Simulation summary

r²SCAN run on Mg₃Cu₃Ga₈ (Immm) finished: volume = 16.3 Å³ per atom
r²SCAN+U run on Sr6Co3RuO12 (R32) finished: volume = 12.8 Å³ per atom